Relaxed structures from a DFT study of Ta on Hf's site in HfZrO4 (P21)

They can include metastable forms and reference structures, such as a clean host or a free molecule. Learned potentials proposed many of the starting structures, and made any amorphous part.

A periodic cell (Hf15O64TaZr16, charge -5), relaxed in r2SCAN with forces of up to 0.48 eV/Å left:
96
Lattice="-0.0046 0 10.5321 10.0993 0 5.2652 -0.0023 10.1551 5.266" pbc="T T T"
O 2.153 0.935 1.714
Zr 1.162 2.601 2.371
O 2.892 3.237 3.267
O 0.206 1.326 3.847
O 5.194 1.266 3.768
O 0.184 6.373 3.91
O 0.179 3.877 4.082
O 2.823 0.678 4.446
O 7.841 0.77 4.552
O 3.001 5.54 4.668
Hf 3.842 2.52 5.007
Hf 1.177 0.05 5.438
Hf 6.158 0.038 5.407
Hf 1.197 5.141 5.477
O 1.879 7.564 5.634
O 2.16 3.224 5.91
O 7.252 3.285 5.969
O 4.945 1.396 6.315
O 4.859 6.364 6.542
O 9.717 1.407 6.569
O 4.878 3.854 6.71
O 2.194 0.77 7.125
O 7.157 0.656 7.211
O 7.215 5.807 7.209
O 2.108 5.637 7.295
Zr 6.176 2.483 7.728
Zr 1.227 2.554 7.738
Zr 1.229 7.627 7.653
Zr 6.258 7.646 7.767
Zr 3.649 9.997 7.858
Zr 8.964 0.061 8.001
Zr 3.893 5.126 8.112
Zr 8.93 5.123 8.079
O 2.917 3.325 8.586
O 7.926 3.27 8.586
O 2.997 8.113 8.582
O 7.962 8.327 8.631
O 0 1.406 8.965
O 5.147 1.246 9.123
O 0.207 6.415 9.181
O 5.292 6.359 9.189
O 5.258 8.883 9.326
O 0.216 8.956 9.314
O 5.257 3.823 9.356
O 0.188 3.871 9.352
O 7.891 0.783 9.792
O 2.656 1.034 9.769
O 2.905 5.821 9.924
O 7.913 5.822 9.854
Hf 8.937 2.583 10.339
Hf 3.84 2.594 10.362
Hf 3.919 7.657 10.419
Hf 8.956 7.664 10.406
Hf 6.213 0.037 10.672
Hf 6.25 5.087 10.735
Hf 1.155 5.168 10.72
O 7.254 3.291 11.221
O 2.181 3.401 11.187
O 2.214 8.385 11.248
O 7.25 8.359 11.239
O 4.849 1.287 11.659
O 9.897 1.303 11.664
O 9.818 6.348 11.809
O 4.892 6.375 11.752
O 9.966 8.931 11.877
O 4.855 8.951 11.925
O 4.863 3.848 11.966
O 9.923 3.831 11.952
O 7.22 0.744 12.425
O 2.068 5.723 12.515
O 7.197 5.792 12.49
Zr 6.18 2.535 13.022
Zr 6.205 7.684 13.012
Zr 1.248 7.695 13.126
Zr 8.918 0.037 13.315
Zr 8.92 5.115 13.375
Zr 3.846 5.175 13.361
O 3.276 7.668 13.637
Zr 3.58 9.883 13.627
O 7.876 3.316 13.873
O 7.978 8.312 13.854
O 5.349 6.328 14.482
O 5.232 3.807 14.612
O 0.151 8.927 14.634
O 5.325 8.867 14.597
O 7.945 5.829 15.16
Hf 8.927 2.531 15.607
Hf 3.867 7.564 15.638
Hf 8.967 7.678 15.627
Hf 6.225 5.065 15.997
Ta 1.695 9.685 15.956
O 7.315 8.402 16.519
O 9.895 6.452 17.058
O 9.901 3.911 17.178
O 4.98 8.869 17.202
O 9.956 8.956 17.201

A periodic cell (Hf15O64TaZr16, charge -5, atomic moments summing to 1.4 μB), relaxed in r2SCAN with forces of up to 0.18 eV/Å left:
96
Lattice="-0.0046 0 10.5321 10.0993 0 5.2652 -0.0023 10.1551 5.266" pbc="T T T"
O 2.171 0.958 1.777
Zr 1.157 2.622 2.386
O 2.893 3.245 3.275
O 0.203 1.332 3.846
O 5.207 1.264 3.779
O 0.19 6.383 3.913
O 0.182 3.882 4.077
O 2.831 0.684 4.461
O 7.854 0.758 4.554
O 2.989 5.56 4.668
Hf 3.839 2.511 5.015
Hf 6.168 0.036 5.409
Hf 1.179 0.055 5.43
Hf 1.193 5.152 5.484
O 1.884 7.604 5.692
O 2.158 3.242 5.9
O 7.247 3.283 5.967
O 4.943 1.386 6.322
O 4.859 6.362 6.547
O 9.746 1.397 6.558
O 4.874 3.85 6.707
O 2.182 0.797 7.11
O 7.166 0.666 7.208
O 7.217 5.806 7.205
O 2.099 5.622 7.305
Zr 6.171 2.486 7.728
Zr 1.223 2.563 7.725
Zr 1.227 7.613 7.692
Zr 6.272 7.644 7.765
Zr 3.673 9.979 7.881
Zr 8.964 0.071 8.005
Zr 3.895 5.121 8.112
Zr 8.925 5.127 8.088
O 2.918 3.311 8.585
O 7.924 3.275 8.587
O 3.027 8.085 8.574
O 7.995 8.325 8.625
O 5.144 1.25 9.119
O 0.197 6.406 9.188
O 5.302 6.351 9.192
O 0.18 3.874 9.346
O 5.279 8.875 9.329
O 0.218 8.957 9.304
O 5.249 3.82 9.357
O 7.891 0.782 9.789
O 2.62 0.996 9.765
O 2.908 5.808 9.918
O 7.917 5.829 9.859
Hf 8.934 2.585 10.34
Hf 3.836 2.573 10.352
Hf 3.931 7.644 10.41
Hf 8.992 7.687 10.386
Hf 6.211 0.031 10.667
Hf 1.16 5.15 10.71
Hf 6.249 5.086 10.735
O 7.251 3.29 11.219
O 2.173 3.382 11.181
O 2.217 8.378 11.193
O 7.269 8.357 11.239
O 4.847 1.275 11.655
O 9.894 1.308 11.658
O 4.881 6.373 11.766
O 9.811 6.359 11.813
O 9.913 3.837 11.942
O 4.86 8.942 11.93
O 9.963 8.931 11.884
O 4.859 3.836 11.961
O 7.222 0.739 12.421
O 2.086 5.703 12.498
O 7.187 5.787 12.491
Zr 6.18 2.527 13.019
Zr 1.222 7.664 13.04
Zr 6.218 7.683 13.011
Zr 8.937 0.043 13.307
Zr 8.913 5.115 13.37
Zr 3.85 5.155 13.371
Zr 3.557 9.869 13.606
O 3.198 7.712 13.685
O 7.871 3.314 13.873
O 7.979 8.322 13.855
O 10.085 1.432 14.213
O 5.336 6.33 14.474
O 5.228 3.805 14.614
O 5.313 8.867 14.588
O 0.237 8.953 14.592
O 7.933 5.832 15.152
Hf 8.926 2.53 15.606
Hf 3.854 7.577 15.645
Hf 8.963 7.68 15.621
Hf 6.218 5.067 15.992
Ta 1.66 9.736 16.118
O 7.308 8.39 16.512
O 9.898 6.443 17.043
O 9.893 3.912 17.178
O 4.996 8.863 17.2
O 9.931 8.956 17.166

A periodic cell (Hf15O64TaZr16, charge -4, atomic moments summing to 0.7 μB), relaxed in r2SCAN with forces of up to 0.10 eV/Å left:
96
Lattice="-0.0046 0 10.5321 10.0993 0 5.2652 -0.0023 10.1551 5.266" pbc="T T T"
O 2.246 1.04 1.777
Zr 1.157 2.63 2.397
O 2.89 3.257 3.31
O 0.213 1.32 3.838
O 5.232 1.283 3.831
O 0.192 6.378 3.887
O 0.18 3.87 4.088
O 2.846 0.661 4.49
O 7.863 0.735 4.564
O 2.948 5.62 4.623
Hf 3.867 2.512 5.032
Hf 1.178 0.028 5.408
Hf 6.159 0.034 5.419
Hf 1.195 5.119 5.481
O 1.929 7.692 5.728
O 2.167 3.178 5.929
O 7.235 3.28 5.966
O 4.892 1.353 6.394
O 9.805 1.371 6.536
O 4.853 6.363 6.518
O 4.866 3.845 6.685
O 2.134 0.612 7.202
O 7.173 0.688 7.203
O 7.201 5.787 7.206
O 2.105 5.617 7.279
Zr 6.187 2.514 7.718
Zr 1.226 7.621 7.694
Zr 1.228 2.534 7.764
Zr 6.267 7.636 7.771
Zr 3.671 9.976 7.885
Zr 8.966 0.067 7.997
Zr 3.888 5.123 8.103
Zr 8.907 5.111 8.09
O 2.936 3.301 8.582
O 7.935 3.256 8.591
O 3.04 8.063 8.554
O 8.01 8.314 8.615
O 5.166 1.246 9.142
O 5.297 6.348 9.188
O 0.181 6.392 9.173
O 0.198 3.857 9.348
O 0.204 8.946 9.293
O 5.28 8.878 9.326
O 5.259 3.814 9.353
O 7.904 0.766 9.799
O 2.598 1.068 9.765
O 2.903 5.796 9.901
O 7.918 5.828 9.853
Hf 3.838 2.6 10.39
Hf 8.942 2.564 10.354
Hf 3.922 7.637 10.401
Hf 9.008 7.688 10.369
Hf 6.232 0.018 10.69
Hf 6.253 5.085 10.731
Hf 1.157 5.153 10.7
O 7.268 3.291 11.225
O 2.199 3.438 11.213
O 2.163 8.314 11.159
O 7.268 8.352 11.223
O 4.875 1.278 11.668
O 9.919 1.284 11.662
O 9.832 6.344 11.781
O 4.864 6.364 11.76
O 4.847 8.934 11.932
O 9.947 8.923 11.858
O 4.875 3.824 11.962
O 9.93 3.808 11.962
O 7.232 0.73 12.43
O 2.09 5.761 12.497
O 7.19 5.787 12.484
Zr 6.196 2.521 13.024
Zr 1.156 7.641 12.979
Zr 6.225 7.676 12.985
Zr 8.941 0.033 13.314
Zr 3.844 5.115 13.354
Zr 8.917 5.097 13.353
O 3.02 7.989 13.72
Zr 3.678 10.037 13.651
O 7.971 8.329 13.844
O 7.883 3.305 13.882
O 10.074 1.423 14.223
O 5.262 6.357 14.428
O 0.303 8.947 14.54
O 5.231 3.822 14.605
O 5.319 8.871 14.576
O 7.903 5.838 15.129
Hf 8.928 2.518 15.614
Hf 3.86 7.612 15.634
Hf 8.939 7.668 15.597
Hf 6.206 5.08 15.978
Ta 1.655 9.791 16.172
O 7.295 8.373 16.511
O 9.871 6.416 17.033
O 9.889 3.899 17.177
O 4.981 8.851 17.197
O 9.913 8.925 17.153

A periodic cell (Hf15O64TaZr16, charge -4, atomic moments summing to 0.8 μB), relaxed in r2SCAN with forces of up to 0.18 eV/Å left:
96
Lattice="-0.0046 0 10.5321 10.0993 0 5.2652 -0.0023 10.1551 5.266" pbc="T T T"
O 2.177 1.012 1.759
Zr 1.152 2.618 2.398
O 2.901 3.242 3.31
O 0.215 1.326 3.864
O 5.3 1.304 3.925
O 0.194 6.399 3.884
O 0.188 3.89 4.082
O 2.845 0.676 4.467
O 7.903 0.712 4.582
O 2.945 5.654 4.586
Hf 3.856 2.497 5.026
Hf 1.179 0.046 5.395
Hf 6.182 0.02 5.41
Hf 1.203 5.168 5.472
O 1.868 7.597 5.734
O 2.17 3.212 5.912
O 7.228 3.264 5.956
O 4.798 1.271 6.484
O 4.831 6.334 6.519
O 9.713 1.428 6.608
O 4.869 3.806 6.68
O 2.146 0.676 7.165
O 7.139 0.674 7.207
O 7.199 5.772 7.201
O 2.082 5.569 7.303
Zr 6.227 2.538 7.726
Zr 1.2 2.575 7.729
Zr 1.208 7.603 7.709
Zr 6.275 7.621 7.776
Zr 3.622 9.904 7.845
Zr 8.961 0.07 8.009
Zr 3.85 0.012 8.12
Zr 3.882 5.09 8.103
Zr 8.925 5.136 8.094
O 2.933 3.233 8.586
O 7.94 3.275 8.597
O 3.049 8.001 8.551
O 8.017 8.313 8.612
O 0.023 1.43 8.984
O 5.221 1.276 9.137
O 5.299 6.324 9.18
O 0.176 6.389 9.201
O 0.199 3.871 9.339
O 0.197 8.948 9.305
O 5.291 8.859 9.323
O 5.245 3.803 9.354
O 2.753 0.881 9.747
O 7.91 0.766 9.804
O 2.908 5.765 9.9
O 7.917 5.827 9.855
Hf 3.83 2.546 10.387
Hf 8.953 2.579 10.356
Hf 3.927 7.604 10.381
Hf 9.017 7.701 10.375
Hf 6.24 0.009 10.699
Hf 6.253 5.066 10.726
Hf 1.159 5.157 10.713
O 7.262 3.273 11.224
O 2.199 3.419 11.204
O 2.194 8.342 11.159
O 7.273 8.344 11.224
O 4.867 1.247 11.688
O 9.915 1.3 11.678
O 4.868 6.346 11.756
O 9.801 6.349 11.804
O 9.908 3.826 11.94
O 4.868 8.894 11.917
O 9.939 8.934 11.868
O 4.877 3.795 11.958
O 7.235 0.718 12.448
O 2.132 5.816 12.492
O 7.178 5.766 12.491
Zr 6.199 2.502 13.028
Zr 1.179 7.687 12.989
Zr 6.244 7.651 13.001
Zr 8.965 0.042 13.335
Zr 3.863 5.094 13.346
Zr 8.913 5.102 13.362
O 2.964 8.235 13.788
O 7.886 3.291 13.88
O 7.971 8.318 13.851
O 5.25 6.378 14.419
O 0.299 8.957 14.541
O 5.223 3.832 14.604
O 5.299 8.916 14.559
O 7.889 5.838 15.129
Hf 8.939 2.523 15.615
Hf 8.948 7.668 15.612
Hf 3.835 7.651 15.667
Hf 6.192 5.082 15.975
Ta 1.689 9.719 16.198
O 7.303 8.371 16.511
O 9.879 6.43 17.044
O 9.9 3.923 17.173
O 5.002 8.815 17.183
O 9.932 8.941 17.158

A periodic cell (Hf15O64TaZr16, charge -4, atomic moments summing to 0.8 μB), relaxed in r2SCAN with forces of up to 0.23 eV/Å left:
96
Lattice="-0.0046 0 10.5321 10.0993 0 5.2652 -0.0023 10.1551 5.266" pbc="T T T"
Zr 1.169 2.65 2.425
O 2.873 3.291 3.367
O 0.239 1.333 3.837
O 5.281 1.289 3.917
O 0.182 6.385 3.911
O 0.181 3.878 4.104
O 2.84 0.693 4.486
O 7.896 0.713 4.59
O 2.913 5.712 4.611
Hf 3.864 2.491 5.055
Hf 1.187 0.026 5.408
Hf 6.197 0.005 5.428
Hf 1.2 5.131 5.499
O 1.916 7.731 5.794
O 2.186 3.23 5.941
O 7.242 3.266 5.974
O 4.826 1.257 6.485
O 9.95 1.325 6.469
O 4.822 6.317 6.537
O 4.875 3.787 6.725
O 2.159 0.698 7.155
O 7.224 0.72 7.181
O 7.189 5.765 7.226
O 2.101 5.588 7.307
Zr 1.198 2.555 7.743
Zr 1.196 7.609 7.739
Zr 6.235 2.518 7.757
Zr 6.24 7.607 7.798
Zr 3.636 9.938 7.872
Zr 9.03 0.033 8.014
Zr 3.845 0.016 8.118
Zr 3.869 5.052 8.146
Zr 8.906 5.126 8.119
O 2.907 3.215 8.634
O 7.936 3.268 8.619
O 3.022 8.042 8.578
O 7.978 8.293 8.63
O 0.005 1.431 8.961
O 5.216 1.257 9.124
O 5.274 6.304 9.202
O 0.152 6.384 9.211
O 5.276 8.852 9.348
O 5.209 3.772 9.419
O 0.185 3.869 9.377
O 0.162 8.923 9.366
O 2.743 0.809 9.747
O 7.923 0.768 9.807
O 2.87 5.798 9.91
O 7.892 5.798 9.874
Hf 8.945 2.562 10.372
Hf 3.912 7.603 10.399
Hf 8.971 7.654 10.382
Hf 3.746 2.444 10.459
Hf 1.142 5.175 10.736
Hf 6.215 5.034 10.753
O 2.191 3.483 11.23
O 7.23 8.324 11.24
O 2.2 8.351 11.21
O 7.273 3.273 11.251
O 4.954 1.234 11.674
O 9.925 1.274 11.66
O 4.845 6.332 11.779
O 9.825 6.31 11.805
O 9.824 8.839 11.891
O 4.877 3.779 12.025
O 9.91 3.798 11.97
O 4.862 8.887 11.95
O 2.422 1.204 12.238
O 7.26 0.707 12.458
O 2.122 5.836 12.526
O 7.174 5.767 12.513
Zr 6.211 2.486 13.043
Zr 6.238 7.64 13.028
Zr 1.172 7.691 13.06
Zr 8.96 0.017 13.351
Zr 3.855 5.099 13.374
Zr 8.906 5.086 13.375
O 7.891 3.283 13.905
O 2.935 8.29 13.869
O 7.94 8.33 13.892
O 5.231 6.376 14.451
O 5.212 3.823 14.648
O 0.236 8.948 14.611
O 5.271 8.912 14.594
O 7.874 5.833 15.147
Hf 8.946 2.51 15.629
Hf 8.923 7.645 15.647
Hf 3.837 7.649 15.703
Hf 6.192 5.066 16.006
Hf 6.27 10.148 15.961
Ta 1.502 9.837 16.405
O 7.288 8.36 16.542
O 9.862 6.412 17.076
O 9.875 3.881 17.211
O 4.976 8.804 17.203
O 9.937 8.919 17.209

A periodic cell (Hf31O128TaZr32, charge -5), relaxed in r2SCAN:
192
Lattice="10.1016 -10.1551 -0.0009 -10.1016 -10.1551 0.0009 -10.097 0 -10.5312" pbc="T T T"
Hf -13.972 -15.245 -10.356
Hf -8.944 -15.173 -10.371
Ta -18.537 -10.639 -10.394
Hf -14.015 -10.154 -10.38
Hf -3.892 -10.15 -10.365
Hf -8.937 -10.126 -10.369
Hf -13.976 -5.086 -10.348
Hf -8.912 -5.028 -10.339
O -8.228 -2.622 -10.177
O -7.956 -6.966 -9.872
O -7.871 -16.862 -9.824
O -12.907 -11.95 -9.816
O -2.869 -11.969 -9.841
O -7.896 -11.925 -9.833
O -12.958 -6.88 -9.84
O -2.863 -6.908 -9.845
O -15.367 -8.898 -9.365
O -10.313 -8.866 -9.353
O -5.277 -8.881 -9.376
O -5.26 -13.958 -9.339
O -10.294 -13.899 -9.317
O -10.403 -3.827 -9.27
O -5.252 -3.839 -9.259
O -0.15 -11.404 -9.198
O -0.4 -8.755 -9.204
O -5.23 -16.5 -9.1
O -10.281 -16.413 -9.148
O -15.233 -11.48 -9.129
O -10.269 -11.385 -9.129
O -5.252 -11.431 -9.131
O -5.238 -6.362 -9.129
O -10.301 -6.334 -9.144
O -7.951 -19.381 -8.844
O -12.983 -14.536 -8.603
O -7.944 -14.451 -8.594
O -2.928 -14.543 -8.587
O -7.968 -9.459 -8.611
O -2.957 -9.509 -8.592
O -12.991 -9.444 -8.626
O -8.021 -4.582 -8.508
Zr -8.96 -17.746 -8.159
Zr -8.898 -2.569 -8.155
Zr -3.867 -12.682 -8.064
Zr -8.922 -12.644 -8.055
Zr -8.921 -7.582 -8.088
Zr -3.862 -7.628 -8.083
Zr -13.949 -12.696 -8.028
Zr -16.587 -10.362 -7.967
Zr -14.007 -7.648 -8.049
Zr -6.245 -10.134 -7.755
Zr -1.134 -10.119 -7.793
Zr -11.274 -15.199 -7.716
Zr -6.261 -15.217 -7.726
Zr -11.292 -10.131 -7.741
Zr -11.289 -5.059 -7.722
Zr -6.23 -5.087 -7.702
O -7.114 -2.105 -7.253
O -7.246 -17.027 -7.193
O -12.231 -11.982 -7.179
O -7.214 -11.968 -7.16
O -2.144 -12.009 -7.214
O -7.191 -6.964 -7.217
O -12.278 -6.918 -7.198
O -2.18 -6.879 -7.194
O -9.91 -13.931 -6.654
O -4.888 -13.949 -6.669
O -9.927 -8.868 -6.706
O -4.892 -8.891 -6.737
O 0.21 -8.862 -6.662
O -14.941 -8.865 -6.642
O -9.919 -3.796 -6.63
O -4.828 -3.836 -6.629
O -9.947 -16.468 -6.463
O -4.885 -16.484 -6.463
O -14.955 -11.448 -6.462
O -9.892 -11.403 -6.458
O -4.843 -11.414 -6.487
O 0.197 -11.394 -6.494
O -4.856 -6.361 -6.452
O -9.919 -6.335 -6.467
O 2.823 -9.489 -6.092
O -2.214 -14.483 -5.965
O -12.305 -9.419 -5.976
O -7.245 -9.425 -5.982
O -2.201 -9.387 -5.997
O -7.258 -14.47 -5.928
O -7.207 -4.416 -5.908
O -2.19 -4.318 -5.947
Hf -6.244 -17.814 -5.514
Hf -1.164 -12.679 -5.459
Hf -11.245 -12.666 -5.399
Hf -6.211 -12.645 -5.406
Hf -11.277 -7.617 -5.444
Hf -6.231 -7.626 -5.43
Hf -1.184 -7.606 -5.446
Hf -6.2 -2.559 -5.433
Hf -8.934 -15.235 -5.082
Hf -3.89 -15.231 -5.093
Hf -14.026 -10.13 -5.14
Hf -8.911 -10.146 -5.07
Hf -3.88 -10.141 -5.109
Hf 1.158 -10.13 -5.134
Hf -8.934 -5.075 -5.086
Hf -3.863 -5.09 -5.079
O -2.855 -17.024 -4.582
O -2.84 -11.951 -4.57
O 2.202 -11.957 -4.618
O 2.158 -6.955 -4.625
O -7.906 -6.863 -4.583
O -2.837 -6.857 -4.556
O -2.838 -1.779 -4.561
O -7.883 -11.931 -4.498
O -5.108 -8.785 -4.195
O -5.224 -13.942 -4.08
O -0.205 -13.947 -4.061
O -10.292 -8.885 -4.133
O -0.215 -8.876 -4.073
O 4.809 -8.88 -4.082
O -5.229 -3.792 -4.052
O -0.195 -3.787 -4.045
O -5.247 -16.475 -3.87
O -10.269 -11.403 -3.859
O -5.24 -11.374 -3.896
O -0.177 -11.411 -3.885
O 4.869 -11.408 -3.867
O -0.198 -6.343 -3.868
O -0.176 -16.502 -3.85
O -5.233 -6.316 -3.835
O -2.917 -19.578 -3.37
O 2.142 -9.468 -3.377
O -7.9 -9.383 -3.401
O -8.029 -14.699 -3.301
O -2.897 -14.524 -3.344
O 2.16 -14.484 -3.35
O -2.878 -9.463 -3.345
O -2.887 -4.348 -3.339
Zr -3.894 -17.741 -2.807
Zr 1.182 -12.668 -2.823
Zr -3.919 -12.65 -2.806
Zr -3.934 -7.673 -2.781
Zr -8.881 -7.645 -2.769
Zr 1.191 -7.59 -2.819
Zr -3.862 -2.513 -2.803
Zr -8.859 -12.665 -2.668
Zr -6.238 -15.156 -2.452
Zr -1.194 -15.223 -2.464
Zr -11.305 -10.147 -2.491
Zr -1.187 -10.143 -2.474
Zr 3.855 -10.125 -2.483
Zr -1.186 -5.074 -2.464
Zr -6.232 -5.036 -2.462
O -6.832 -12.701 -2.163
Zr -6.52 -10.459 -2.186
O 2.929 -6.994 -1.994
O -2.208 -17.012 -1.934
O -2.149 -11.998 -1.942
O 2.889 -11.974 -1.944
O -2.173 -6.922 -1.938
O -7.228 -6.787 -1.925
O -2.177 -1.842 -1.908
O -10.113 -8.788 -1.556
O 0.188 -13.933 -1.42
O -4.953 -8.919 -1.395
O 0.177 -8.873 -1.42
O 5.21 -8.878 -1.429
O -4.863 -3.789 -1.397
O 0.16 -3.826 -1.375
O -4.747 -13.994 -1.327
O -4.845 -16.509 -1.216
O 0.192 -16.466 -1.181
O -4.794 -11.461 -1.212
O -9.959 -11.427 -1.188
O 0.199 -11.404 -1.205
O 5.231 -11.411 -1.21
O -4.867 -6.339 -1.188
O 0.202 -6.333 -1.202
O -7.467 -9.135 -0.788
O -2.157 -14.509 -0.664
O 2.837 -14.424 -0.706
O -2.219 -9.411 -0.714
O 2.84 -9.428 -0.716
O 7.837 -9.411 -0.712
O -2.216 -4.361 -0.697
O 3.005 -4.681 -0.604
Hf -1.167 -17.8 -0.196
Hf -6.234 -12.78 -0.16
Hf -1.186 -12.68 -0.183
Hf 3.873 -12.676 -0.172
Hf -6.267 -7.591 -0.169
Hf -1.187 -7.593 -0.188
Hf 3.855 -7.58 -0.204
Hf -1.16 -2.519 -0.148

A periodic cell (Hf31O128TaZr32, charge -4, atomic moments summing to 0.7 μB), relaxed in r2SCAN:
192
Lattice="10.1016 -10.1551 -0.0009 -10.1016 -10.1551 0.0009 -10.097 0 -10.5312" pbc="T T T"
Hf -13.984 -15.23 -10.362
Hf -8.945 -15.146 -10.369
Hf -13.995 -10.153 -10.353
Hf -3.863 -10.153 -10.358
Hf -8.927 -10.123 -10.366
Hf -13.954 -5.072 -10.342
Hf -8.916 -5.025 -10.331
Ta -18.563 -10.519 -10.153
O -8.176 -2.474 -10.056
O -7.941 -6.943 -9.875
O -7.861 -16.8 -9.798
O -2.83 -11.967 -9.841
O -12.909 -11.94 -9.809
O -7.885 -11.914 -9.836
O -12.944 -6.866 -9.832
O -2.863 -6.89 -9.843
O -15.328 -8.879 -9.364
O -5.253 -8.88 -9.36
O -10.304 -13.891 -9.317
O -5.244 -13.947 -9.337
O -10.299 -8.858 -9.35
O -10.383 -3.808 -9.277
O -5.26 -3.829 -9.282
O -0.159 -11.392 -9.206
O -0.279 -8.79 -9.246
O -5.222 -16.487 -9.087
O -10.295 -16.41 -9.147
O -15.243 -11.479 -9.125
O -10.265 -11.377 -9.136
O -5.222 -11.42 -9.124
O -5.241 -6.352 -9.128
O -10.294 -6.33 -9.135
O -7.833 -19.246 -8.779
O -12.998 -14.536 -8.603
O -2.917 -14.542 -8.575
O -7.94 -14.428 -8.593
O -2.913 -9.477 -8.594
O -12.98 -9.439 -8.617
O -7.949 -9.446 -8.607
O -8.017 -4.574 -8.51
Zr -8.951 -17.69 -8.124
Zr -3.84 -12.677 -8.062
Zr -8.914 -12.635 -8.058
Zr -8.908 -7.574 -8.083
Zr -3.858 -7.611 -8.081
Zr -8.902 -2.552 -8.09
Zr -13.96 -12.695 -8.03
Zr -13.993 -7.633 -8.043
Zr -16.564 -10.357 -7.912
Zr -1.121 -10.108 -7.777
Zr -11.283 -15.189 -7.721
Zr -6.25 -15.195 -7.723
Zr -11.278 -10.122 -7.744
Zr -6.227 -10.129 -7.747
Zr -11.279 -5.056 -7.716
Zr -6.232 -5.078 -7.702
O -7.245 -16.982 -7.157
O -12.236 -11.981 -7.185
O -7.199 -11.953 -7.178
O -2.127 -11.997 -7.206
O -7.179 -6.963 -7.209
O -12.26 -6.916 -7.189
O -2.166 -6.885 -7.192
O -7.086 -2.13 -7.24
O -9.91 -13.93 -6.664
O -4.879 -13.931 -6.657
O -9.91 -8.867 -6.707
O -4.875 -8.881 -6.713
O 0.216 -8.852 -6.661
O -14.928 -8.851 -6.628
O -9.917 -3.803 -6.609
O -4.828 -3.829 -6.625
O -9.945 -16.463 -6.46
O -4.871 -16.471 -6.458
O -14.95 -11.439 -6.456
O -9.899 -11.398 -6.478
O -4.832 -11.4 -6.474
O 0.195 -11.394 -6.471
O -9.905 -6.339 -6.454
O -4.838 -6.349 -6.455
O 2.836 -9.476 -6.054
O -2.214 -14.476 -5.96
O -12.288 -9.422 -5.969
O -7.228 -9.424 -5.954
O -2.196 -9.387 -5.981
O -2.193 -4.321 -5.953
O -7.251 -14.464 -5.937
O -7.199 -4.437 -5.891
Hf -6.226 -17.804 -5.503
Hf -11.265 -12.669 -5.431
Hf -1.167 -12.679 -5.441
Hf -6.209 -12.638 -5.413
Hf -11.263 -7.62 -5.434
Hf -6.21 -7.608 -5.429
Hf -1.187 -7.605 -5.438
Hf -6.19 -2.559 -5.419
Hf -8.917 -15.245 -5.101
Hf -3.888 -15.216 -5.085
Hf -8.903 -10.156 -5.101
Hf -14.015 -10.126 -5.135
Hf -3.888 -10.126 -5.089
Hf 1.169 -10.128 -5.12
Hf -8.928 -5.091 -5.066
Hf -3.867 -5.076 -5.077
O -2.836 -17.009 -4.57
O -7.94 -11.993 -4.587
O 2.209 -11.954 -4.608
O -2.848 -11.937 -4.564
O -7.899 -6.913 -4.556
O 2.175 -6.935 -4.603
O -2.845 -1.79 -4.562
O -2.84 -6.855 -4.545
O -5.254 -13.932 -4.058
O -10.264 -8.895 -4.136
O -0.208 -8.873 -4.068
O 4.822 -8.878 -4.069
O -5.145 -8.787 -4.147
O -0.194 -3.804 -4.063
O -0.201 -13.952 -4.05
O -5.218 -3.784 -4.038
O -5.23 -16.486 -3.869
O -10.305 -11.427 -3.899
O -5.263 -11.362 -3.868
O -0.175 -11.412 -3.873
O 4.884 -11.404 -3.857
O -0.187 -6.343 -3.858
O -0.159 -16.51 -3.824
O -5.226 -6.302 -3.834
O -2.898 -19.57 -3.368
O 2.148 -9.464 -3.36
O -8 -14.649 -3.32
O -2.901 -14.507 -3.339
O 2.164 -14.487 -3.34
O -7.96 -9.534 -3.32
O -2.882 -9.439 -3.333
O -2.876 -4.345 -3.336
Zr -3.871 -17.745 -2.801
Zr -8.946 -12.716 -2.817
Zr 1.192 -12.664 -2.815
Zr -3.912 -12.637 -2.808
Zr -3.926 -7.641 -2.777
Zr 1.19 -7.594 -2.814
Zr -3.842 -2.505 -2.794
Zr -8.868 -7.658 -2.732
Zr -6.233 -15.209 -2.456
Zr -1.192 -15.22 -2.463
Zr -11.278 -10.135 -2.496
Zr -1.183 -10.134 -2.471
Zr 3.871 -10.121 -2.478
Zr -1.193 -5.08 -2.448
Zr -6.226 -5.024 -2.446
O -7.087 -12.367 -2.068
Zr -6.451 -10.299 -2.115
O 2.93 -6.983 -1.979
O -2.207 -16.998 -1.913
O -2.155 -11.973 -1.934
O 2.904 -11.966 -1.942
O -2.169 -6.91 -1.926
O -7.207 -6.784 -1.915
O -2.129 -1.829 -1.909
O -10.144 -8.749 -1.568
O -4.835 -13.965 -1.373
O 0.176 -13.923 -1.415
O -4.962 -8.91 -1.383
O 0.18 -8.866 -1.414
O 5.229 -8.872 -1.417
O -4.848 -3.784 -1.39
O 0.175 -3.808 -1.388
O -9.803 -11.387 -1.266
O -4.855 -16.497 -1.205
O 0.203 -16.456 -1.17
O -4.804 -11.451 -1.21
O 0.204 -11.395 -1.205
O 5.256 -11.406 -1.206
O -4.863 -6.334 -1.168
O 0.203 -6.325 -1.193
O -7.544 -9.065 -0.775
O -2.191 -14.476 -0.677
O 2.838 -14.403 -0.706
O -2.219 -9.398 -0.708
O 2.855 -9.424 -0.708
O 7.864 -9.417 -0.706
O 2.944 -4.574 -0.657
O -2.195 -4.339 -0.69
Hf -1.154 -17.792 -0.178
Hf -6.253 -12.726 -0.158
Hf -1.184 -12.665 -0.183
Hf 3.887 -12.666 -0.168
Hf -1.179 -7.59 -0.173
Hf 3.866 -7.596 -0.186
Hf -1.091 -2.476 -0.175
Hf -6.276 -7.561 -0.117
